crystal; case; method; remark; result
low-density non-crystalline InGaZnO4 (mass density 5.53 g/cm³); "O atom (bonded to 2 In and 3 Zn; 3.42 Å from the defect) at an O vacancy (charge 0; the missing O was bonded to 1 In, 1 Ga and 1 Zn; nearest metals Ga at 1.5 Å, Zn at 1.7 Å, In at 2.1 Å, Ga at 2.8 Å and Ga at 3.3 Å)"; HSE06 on r²SCAN geometries; "such values missed their lab check; a learned potential made the glass"; ¹⁷O QCC (C_Q) -1.59 MHz
amorphous mixed oxide of indium, gallium and zinc in the atomic proportions 3:2:1; "O atom (bonded to 2 In and 2 Ga; 3.96 Å from the defect) at an O vacancy (charge 0; the missing O was bonded to 3 In and 1 Ga; nearest metals Ga at 1.4 Å, In at 1.8 Å, In at 2.3 Å, In at 2.9 Å and Ga at 3.7 Å)"; r²SCAN; "such values missed their lab check; a learned potential made the glass; the structure isn't a minimum in HSE06"; "¹⁷O QCC (C_Q) 2.99 MHz; EFG tensor asymmetry 0.65"
amorphous mixed oxide of indium, gallium and zinc in the atomic proportions 4:2:3; O atom (bonded to 2 Ga and 2 Zn at 1.84 to 2.17 Å), defect-free, quenched sample 1; r²SCAN; "such values missed their lab check; a learned potential made the glass"; "¹⁷O QCC (C_Q) -2.57 MHz; EFG tensor asymmetry 0.64"
amorphous mixed oxide of indium, gallium and zinc in the atomic proportions 1:3:2; "O atom (bonded to 2 Ga and 1 Zn; 3.69 Å from the defect) at an O vacancy (charge 0; the missing O was bonded to 1 In, 1 Ga and 1 Zn; nearest metals Zn at 1.7 Å, In at 2.0 Å, Ga at 2.6 Å, Zn at 3.2 Å and Ga at 3.6 Å)"; r²SCAN; "such values missed their lab check; a learned potential made the glass"; "¹⁷O QCC (C_Q) 5.49 MHz; EFG tensor asymmetry 0.40"
Ga-Zn-O in the amorphous phase (Ga:Zn at. ratio 1:1); "O atom (bonded to 1 Ga and 2 Zn; 3.03 Å from the defect) at an O vacancy (charge +2; the missing O was bonded to 2 Ga and 2 Zn; nearest metals Ga at 2.5 Å, Zn at 2.6 Å, Zn at 3.0 Å, Ga at 3.1 Å and Zn at 3.1 Å)"; HSE06 on r²SCAN geometries; "such values missed their lab check; a learned potential made the glass"; ¹⁷O QCC (C_Q) 5.40 MHz
amorphous mixed oxide of indium, gallium and zinc in the atomic proportions 2:2:1; O atom (bonded to 3 In and 1 Ga at 1.84 to 2.27 Å), defect-free, quenched sample 8; LAK on r²SCAN geometries; "such values missed their lab check; a learned potential made the glass"; ¹⁷O QCC (C_Q) -2.53 MHz
amorphous mixed oxide of indium, gallium and zinc in the atomic proportions 5:1:3; "O atom (bonded to 2 In and 2 Zn; 2.49 Å from the defect) at an O vacancy (charge +2; the missing O was bonded to 2 In and 2 Zn; nearest metals In at 2.4 Å, Zn at 2.5 Å, Zn at 2.5 Å, In at 2.7 Å and Zn at 3.0 Å)"; HSE06 on r²SCAN geometries; "such values missed their lab check; a learned potential made the glass"; ¹⁷O QCC (C_Q) -2.40 MHz